Crystal  Space group  System  Functional  Remark  Result
CeScSb (100)  No. 139  8.8 Å thick  DFT-PBEsol  -  surface energy 1.1 J/m2
Ti2WCo3Ge3 (010)  No. 38  5.2 Å thick  hybrid DFT (HSE06)  -  theoretical band gap 0.0 eV
Cs2NaLiTe2  P-4m2  I substituting for Te, 1 in 8  DFT (r2SCAN)  -  theoretical widest gap near the Fermi level 2.625 eV; theoretical gap between filled and empty levels 0.000 eV
Y3Au2Ga  P4/mmm  -  PET-MAD-S 1.6 (machine-learned potential)  -  shear modulus (Hill average) 29.20 GPa; Young's modulus (Hill average) 77.32 GPa; elastic constant C11 103.2 GPa; elastic constant C12 55.89 GPa; elastic constant C13 56.29 GPa; elastic constant C33 117.3 GPa
Sc5Ag4Al (110)  No. 123  9.6 Å thick  DFT (LDA)  doubtful: it includes the strain energy of another functional's geometry  surface energy 1.4 J/m2
SnSb4Se7  No. 11  -  DFT (LDA)  -  theoretical widest gap near the Fermi level 0.203 eV; theoretical gap between filled and empty levels 0.203 eV
ordered BeSe0.25Te0.75  No. 115  As_Se, site fraction 1/8  DFT (r2SCAN)  -  substitution energy 2.1 eV
Cr8Ru5  R-3m  -  SevenNet-l3i5 (machine-learned potential)  -  shear modulus (Hill average) 59.36 GPa; Young's modulus (Hill average) 163.8 GPa; elastic constant C11 312.5 GPa; elastic constant C12 188.5 GPa; elastic constant C13 171.7 GPa; elastic constant C33 359.9 GPa
TaAlN2  P3m1  (11-20) surface, 4.7 Å film  HSEsol  doubtful  electron affinity 2.9 eV
NbCo4Pt  No. 216  V_Pt^{×}, 24-atom supercell  r2SCAN+rVV10  -  density of states within about 0.4 eV of the Fermi level 0.890 states/eV per atom; spin polarisation near the Fermi level -54.19 %; net spin moment of the cell 24.29 μB; largest spin moment on one atom 1.822 μB
Ti5Nb5Mo2  No. 12  Ti_Nb^{×} (next to 4 Nb and 10 Ti), 36-atom supercell  hybrid DFT (HSE06)  -  density of states within about 0.4 eV of the Fermi level 1.033 states/eV per atom
ScZrS  No. 129  In_Sc, site fraction 1/8  DFT (r2SCAN)  -  lattice constant a 3.654 Å; mean distance from the doped site to its 5 nearest neighbours 2.925 Å; change in volume per atom 1.621 %